{"formula": "silver tungsten selenide (Ag2WSe4)", "case": "substitutional Nb on the W site in a sheet, 1 out of 4", "xc": "DFT-r2SCAN", "lattice constant a [Å]": 6.037, "height difference Δz between the highest and lowest atoms [Å]": 2.990, "doped-site bond distance d_avg, averaged over the 4 nearest neighbours [Å]": 2.437, "areal strain based on area per atom [%]": 0.272}
{"formula": "HfV6Ge6", "sg": "P6/mmm", "case": "Mo substituting for V, 1 in 18", "xc": "WC", "remark": "doubtful: it includes the strain energy of another functional's geometry", "substitutional energy [eV]": 0.62}
{"formula": "Rh4CoNi5 intermetallic", "sg": "C2/m", "case": "(100) face, film thickness 12.8 Å", "xc": "DFT-r2SCAN", "electronic DOS in a window of about ±0.2 eV centered on the Fermi energy [states/eV per atom]": 0.895, "electron spin polarization in an energy window around EF [%]": -60.42, "highest spin magnetic moment among all atomic sites [Bohr magnetons]": 2.215}
{"formula": "PNO", "sg": "Cc", "case": "S substituting for O, 1 in 12", "xc": "GW (G0W0 from r2SCAN)", "computed largest energy gap near the Fermi level [eV]": 7.197, "computed energy gap between occupied and unoccupied states [eV]": 7.197}
{"formula": "hafnium tungsten silicide (HfWSi)", "sg": "Pnma", "case": "neutral Hf vacancy, relative to the pure elements, supercell of 24 atoms", "xc": "MACE-MPA-0 (machine-learned potential)", "formation energy [eV]": 4.01}
{"formula": "ZnTe", "sg": "P6422", "case": "Sc substituting for Zn, 1 in 12", "xc": "DFT (LDA)", "remark": "doubtful", "total magnetization of the cell [Bohr magnetons]": 0.000, "highest spin magnetic moment among all atomic sites [Bohr magnetons]": 0.000}
{"formula": "ScTiAg4 intermetallic", "sg": "P4/mmm", "xc": "DFT-HSE06", "electronic DOS in a window of about ±0.4 eV centered on the Fermi energy [states/eV per atom]": 0.315, "electron spin polarization in an energy window around EF [%]": 3.03, "highest spin magnetic moment among all atomic sites [Bohr magnetons]": 0.979}
{"formula": "barium selenide (Ba2Se3)", "sg": "P-1", "case": "(010) face, film thickness 19.6 Å", "xc": "DFT-PBEsol", "surface energy [J m-2]": 0.48}
{"formula": "thallium copper fluoride (TlCuF3)", "sg": "I4/mcm", "xc": "DFT-PBEsol", "remark": "without LO-TO splitting", "top zone-centre optical mode [1/cm]": 459}
{"formula": "YbIr2 intermetallic", "sg": "Fd-3m", "xc": "SCAN", "electronic DOS in a window of about ±0.4 eV centered on the Fermi energy [states/eV per atom]": 0.825}
{"formula": "Br1 Cl2 Lu1", "sg": "C2/m", "xc": "rev-vdW-DF2", "compression modulus [GPa]": 15}
{"formula": "Al1 Cr3 Fe1 Mg1 O8", "sg": "R3m", "case": "neutral H in an interstitial position, 28-atom host supercell", "xc": "TM", "remark": "not the ground state", "electronic DOS in a window of about ±0.4 eV centered on the Fermi energy [states/eV per atom]": 0.203, "electron spin polarization in an energy window around EF [%]": -99.52, "total magnetization of the cell [Bohr magnetons]": 25, "highest spin magnetic moment among all atomic sites [Bohr magnetons]": 3.337}